DFT results

According to PBEsol on r2SCAN+rVV10 geometries, a Pca2_1 HfO2 (001) slab in vacuum (4 cation layers) (polar axis c, 1×2 cell, with 1 × (O²⁻ added on the positive face and O²⁻ taken off on the negative face) per 52 Å² cell) (remark: not checked against measurements) has an E(parent bulk) − E(monoclinic P21/c bulk) of 60.0 meV per cation.